Calculated properties

When ScRh2CuB (space group P4/mmm) is calculated with PET-OMat-S (machine-learned potential), the lowest zone-centre optic mode frequency (negative when imaginary) is 42.88 cm-1.